Computed values

Task: estimate the r²SCAN on HSE06 geometries result for Y$_{Al}$-Zn$_{Al}$ in 2H-aluminum nitride (charge 0, spin 1/2, about Cs symmetry, nucleus: Zn with 4 N at 1.97 to 2.07 Å, part of the defect, 2.07 Å from the atom with the most spin).
Answer: quadrupole coupling eQVzz/h of ⁶⁷Zn 29.7 MHz and net spin on the atom (in its Voronoi cell) 0.045 electrons